Q: What does r²SCAN+SOC give for orthorhombic V2NbSi (space group Ama2) (biaxial ε∥ = +0.5%, (100) plane)?
A: The density of electronic states g(E) within roughly 0.2 eV on either side of the Fermi level is 1.308 states/eV per atom, the strain energy is 1.224 meV/atom and the avg. in-plane stress (+ = tension) is 1.745 GPa.

Task: estimate the DFT-PBEsol result for tetragonal SnBa2GeO6 (space group P4/mmm).
Answer: lattice parameter a 4.038 Å, c 8.009 Å, calculated density 7.147 g/cc, average nearest-neighbor distance 2.131 Å, shortest bond length from Ba to its first coordination sphere 2.781 Å and longest Ba–neighbour distance in the first coordination sphere 2.908 Å

Task: estimate the DFT-r2SCAN result for rhombohedral Al4NiAg2 (space group R-3m).
Answer: density of electronic states g(E) within roughly 0.2 eV on either side of the Fermi level 0.270 states/eV per atom, arithmetic mean of the Voigt and Reuss shear moduli 38.30 GPa, E_VRH 103.4 GPa, elastic tensor component C11 179.8 GPa, elastic tensor component C12 96.75 GPa and elastic tensor component C13 68.88 GPa

Task: estimate the DFT-r2SCAN result for monoclinic AlGaN2 (space group Cm).
Answer: lattice parameter a 11.55 Å, lattice constant b 3.146 Å, c 7.457 Å, calculated density 4.747 g/cc, average nearest-neighbor distance 1.902 Å and β (conventional cell) 105.0 deg

Q: What does DFT-r2SCAN give for TaNbC2 (space group P-6m2) (at 10 GPa)?
A: The mean atomic volume is 10.8 Å³/atom.

Q: What does WC give for Ba2RuZnO6 (space group Fm-3m) (remark: not the ground state)?
A: The theoretical band-gap energy is 0.00 eV.

Task: estimate the PET-OMat-S (machine-learned potential) result for MnCo3Ni12 (space group P4/mmm).
Answer: lowest optical phonon frequency at Γ (imaginary shown as negative) 85.45 1/cm

Task: estimate the DFT-r2SCAN result for rhombohedral Al2Co5Mo (space group R-3m) (remark: doubtful).
Answer: density of electronic states g(E) within roughly 0.2 eV on either side of the Fermi level 0.551 states/eV per atom, spin polarization near EF -12.00 % and maximum site-projected spin moment 2.155 Bohr magnetons

Q: What does B1WC give for C2H5O3Re (space group P21/c) (at 3 GPa)?
A: The theoretical smallest direct gap is 4.870 eV.

Q: What does mBJ give for ZnSe (space group R3m)?
A: The theoretical band-gap energy is 2.82 eV.
Experiment gives ZnSe (zincblende, F-43m) a band gap of 2.67 eV.

Task: estimate the r²SCAN+rVV10 result for SnPtS4 (space group P2/m).
Answer: lattice parameter a 5.587 Å, lattice constant b 3.611 Å, c 6.223 Å, calculated density 5.848 g/cc, average nearest-neighbor distance 2.424 Å and β (conventional cell) 90.84 deg

Task: estimate the DFT-r2SCAN result for rhombohedral Pb3WS4Se4 (space group R3m).
Answer: calculated density 5.538 g/cc, average nearest-neighbor distance 2.485 Å, lattice parameter a 7.823 Å, c 21.21 Å and mean distance d_avg of the 6 nearest atoms from the Pb site 3.049 Å

Q: What does BEEF-vdW give for tetragonal Ga5Mn2Hf (space group I4/mmm) (collinear AFM, moments changing sign from one (110) plane to the next)?
A: The theoretical band-gap energy is 0.00 eV.

Q: What does DFT-r2SCAN give for tetragonal MgCaRb2Sb2 (space group P-4m2)?
A: The conduction-band effective mass is 0.19 m_e.

Task: estimate the r²SCAN+D3(BJ) result for trigonal BiAs5Se6Te3 (space group P3m1).
Answer: theoretical band-gap energy 0.40 eV

Q: What does PET-OMat-S (machine-learned potential) give for tetragonal AgPt2Fe (space group P4/mmm)?
A: The mean atomic volume is 15.3 Å³/atom.

Q: What does GAM give for orthorhombic Mg2PSb3 (space group Cmc21) (remark: doubtful)?
A: The conduction-band effective mass is 0.53 m_e.

Task: estimate the DFT-PBEsol result for NaIn2I3 (space group Immm).
Answer: lowest optical phonon frequency at Γ (imaginary shown as negative) 18.52 1/cm, one-third of the trace of the high-frequency dielectric tensor 6.537 and direction-averaged n(0) 2.557

Q: What does SevenNet-l3i5 (machine-learned potential) give for tetragonal In2Cu4TiSc (space group I4mm)?
A: The highest phonon frequency at q = 0 for the cell used in the calculation is 250.2 1/cm and the total energy with respect to the P4/mmm configuration with 100% unlike-atom pairs is 110.6 meV/atom.

Task: estimate the DFT-r2SCAN result for CuCr2IO6 (space group R3).
Answer: conduction-band effective mass 1.16 m_e

Task: estimate the r²SCAN-L result for orthorhombic TaMg3S4 (space group Cmmm).
Answer: density of electronic states g(E) within roughly 0.2 eV on either side of the Fermi level 0.391 states/eV per atom

Q: What does PET-OMat-S (machine-learned potential) give for tetragonal In2Zr5Ge (space group I4/mmm)?
A: The elastic tensor component C44 is 66.31 GPa, the Poisson's ratio (Hill) is 0.326, the polycrystalline P-wave velocity is 4.474 km s⁻¹, the shear sound speed (polycrystalline) is 2.272 km s⁻¹ and the θD^el is 273.1 K.

Task: estimate the r²SCAN+D3(BJ) result for TaSe5 (space group Cmcm) (at 1.5 GPa).
Answer: mean atomic volume 23.6 Å³/atom

Task: estimate the DFT-r2SCAN result for tetragonal ZrLa4N5 (space group I4/m).
Answer: bulk modulus B0 141 GPa

Task: estimate the DFT-PBEsol result for tetragonal Ni8Zr (space group I4/mmm) (collinear AFM, moments changing sign from one (001) plane to the next).
Answer: density of electronic states g(E) within roughly 0.4 eV on either side of the Fermi level 1.584 states/eV per atom, maximum site-projected spin moment 0.000 Bohr magnetons and energy with respect to the ferromagnetically initialized state 3.49 meV per Ni atom

Q: What does DFT-r2SCAN give for trigonal NbHfCS (space group P-3m1)?
A: The calculated density is 9.165 g/cc, the average nearest-neighbor distance is 2.342 Å, the lattice parameter a is 3.356 Å and the c is 23.43 Å.

Task: estimate the r²SCAN+D3(BJ) result for trigonal Pt3SSe5 (space group P31m) (+1.5% [11-20] uniaxial strain).
Answer: strain energy 1.943 meV/atom and uniaxial stress (+ tensile, − compressive) 2.029 GPa

Task: estimate the DFT-HSE06 result for orthorhombic FeTl2Se2 (space group Ibam) (remark: not the ground state).
Answer: net magnetic moment μ 0.80 μB/atom

Task: estimate the SCAN+rVV10 result for cubic LuAgRb2F6 (space group Fm-3m) (remark: doubtful).
Answer: hole effective mass (harmonic mean over directions) 2.140 m_e

Q: What does HSE12 give for orthorhombic Ge2SeTe (space group Pmn21)?
A: The theoretical smallest direct gap is 1.210 eV.

Task: estimate the DFT-PBEsol result for Pd3Ni3Ge2Si2 (space group Cm).
Answer: density of electronic states g(E) within roughly 0.2 eV on either side of the Fermi level 0.418 states/eV per atom

Task: estimate the SCAN+rVV10 result for monoclinic Pt2Sn2TaSe10 (space group C2/m) (remark: doubtful: it includes the strain energy of another functional's geometry).
Answer: ΔEf -0.45 eV atom⁻¹